DFT results

When CoGaGe$_{2}$ (Cmcm) is calculated with r²SCAN, the elastic constant (C11) is 184 GPa, the elastic constant (C12) is 84.8 GPa, the elastic constant (C13) is 78.6 GPa, the elastic constant (C22) is 231 GPa, the elastic constant (C23) is 72.1 GPa and the elastic constant (C33) is 177 GPa.

When PbGa2Br4 (Cmmm) is calculated with r2SCAN+rVV10, the mean Bader charge (Pb) is 1.19 e, the mean Bader charge (Ga) is 0.66 e and the mean Bader charge (Br) is -0.63 e.